{"compound": "La2NiO4", "space_group": "I4/mmm", "method": "r2SCAN+U", "density [g/cm³]": 7.04, "energy above competing phases [meV/atom]": 16, "measured": "La2NiO4 (Fmmm): density 7.02 g/cm³ (powder, 298 K, from literature cell parameters, X-ray density)"}
{"compound": "Mn2VAl", "space_group": "No. 225", "method": "r²SCAN", "density [g/cm³]": 5.62, "energy above competing phases [meV/atom]": -32, "cohesive energy [eV/atom]": 4.04, "states at Fermi level [per eV per atom]": 0.42}
{"compound": "RbFe2F7", "space_group": "I4/mmm", "method": "r2SCAN+U", "density [g/cm³]": 4.36}
{"compound": "Ba3Fe2O5F2", "space_group": "I4/mmm", "method": "r²SCAN", "density [g/cm³]": 5.97, "energy above competing phases [meV/atom]": -5, "cohesive energy [eV/atom]": 5.42}
{"compound": "CrNi3Cu2Al4", "space_group": "No. 123", "method": "r²SCAN", "density [g/cm³]": 6.27, "energy above competing phases [meV/atom]": 42, "cohesive energy [eV/atom]": 4.40, "states at Fermi level [per eV per atom]": 0.32}
{"compound": "Na2Mn8O9", "space_group": "No. 119", "method": "r²SCAN", "density [g/cm³]": 4.31, "energy above competing phases [meV/atom]": 119, "cohesive energy [eV/atom]": 4.58}
{"compound": "ordered MnAs0.5P0.5", "space_group": "No. 59", "method": "r²SCAN", "density [g/cm³]": 5.64, "energy above competing phases [meV/atom]": 10, "cohesive energy [eV/atom]": 3.67, "states at Fermi level [per eV per atom]": 0.45}
{"compound": "La2Co2Br", "space_group": "No. 187", "method": "r²SCAN", "density [g/cm³]": 6.33, "energy above competing phases [meV/atom]": -41, "cohesive energy [eV/atom]": 4.46, "states at Fermi level [per eV per atom]": 0.57}
{"compound": "BaLuMgO2(BO3)", "space_group": "P4bm", "method": "r²SCAN", "density [g/cm³]": 6.63, "energy above competing phases [meV/atom]": 95, "cohesive energy [eV/atom]": 6.31}
{"compound": "t-lithium iron(III) oxide", "space_group": "No. 33", "method": "r2SCAN+U", "density [g/cm³]": 3.56, "energy above competing phases [meV/atom]": 12, "measured": "LiFeO2 (cubic, Fm-3m): density 4.368 g/cm³ (single crystal)"}
{"compound": "B2 ZrCo", "space_group": "Pm-3m", "method": "PBEsol", "density [g/cm³]": 8.08, "states at Fermi level [per eV per atom]": 1.16, "measured": "density 7.7 g/cm³"}
{"compound": "Co3Si", "space_group": "No. 194", "method": "r²SCAN", "density [g/cm³]": 8.03, "energy above competing phases [meV/atom]": 96, "cohesive energy [eV/atom]": 4.86, "states at Fermi level [per eV per atom]": 0.57}
{"compound": "MnSbO", "space_group": "No. 129", "method": "r2SCAN+rVV10", "density [g/cm³]": 5.50, "energy above competing phases [meV/atom]": 136, "cohesive energy [eV/atom]": 4.18, "states at Fermi level [per eV per atom]": 0.26}
{"compound": "MnBe", "space_group": "Pm-3m", "method": "r²SCAN", "density [g/cm³]": 5.24, "energy above competing phases [meV/atom]": 39, "cohesive energy [eV/atom]": 3.65, "states at Fermi level [per eV per atom]": 0.31}
{"compound": "Ce4Fe3B6", "space_group": "No. 166", "method": "r²SCAN", "density [g/cm³]": 7.34, "energy above competing phases [meV/atom]": 17, "cohesive energy [eV/atom]": 5.53, "states at Fermi level [per eV per atom]": 0.64}
{"compound": "La2Mn2O3Se2", "space_group": "No. 139", "method": "r²SCAN", "density [g/cm³]": 6.09, "energy above competing phases [meV/atom]": -7, "cohesive energy [eV/atom]": 5.64}
{"compound": "Sr3MoON3F", "space_group": "No. 160", "method": "r²SCAN", "density [g/cm³]": 4.98, "energy above competing phases [meV/atom]": 103, "cohesive energy [eV/atom]": 5.09}
{"compound": "B2 nickel monoaluminide", "method": "r²SCAN", "density [g/cm³]": 6.06, "energy above competing phases [meV/atom]": -57, "cohesive energy [eV/atom]": 4.80, "states at Fermi level [per eV per atom]": 0.39, "measured": "density 5.86 g/cm³"}
{"compound": "CuCo3SnSe5", "space_group": "No. 115", "method": "r²SCAN", "density [g/cm³]": 5.44, "energy above competing phases [meV/atom]": 96, "cohesive energy [eV/atom]": 3.65, "states at Fermi level [per eV per atom]": 0.37}
{"compound": "ThFe2Ge2", "space_group": "No. 139", "method": "r²SCAN", "density [g/cm³]": 9.12, "cohesive energy [eV/atom]": 5.03, "states at Fermi level [per eV per atom]": 0.39}
{"compound": "Ac2Co15Br2", "space_group": "No. 147", "method": "r²SCAN", "density [g/cm³]": 7.58, "energy above competing phases [meV/atom]": 77, "cohesive energy [eV/atom]": 4.51, "states at Fermi level [per eV per atom]": 0.63}
{"compound": "SrMnFeAs2", "space_group": "P-3m1", "method": "r²SCAN", "density [g/cm³]": 5.24, "energy above competing phases [meV/atom]": 63, "cohesive energy [eV/atom]": 3.81}
{"compound": "MnFe4Co5", "space_group": "No. 12", "method": "r²SCAN", "density [g/cm³]": 8.27, "energy above competing phases [meV/atom]": -1, "cohesive energy [eV/atom]": 4.79, "states at Fermi level [per eV per atom]": 0.17}
{"compound": "MnCo3Si2", "space_group": "No. 164", "method": "r²SCAN", "density [g/cm³]": 7.38, "energy above competing phases [meV/atom]": 3, "cohesive energy [eV/atom]": 4.94, "states at Fermi level [per eV per atom]": 0.22}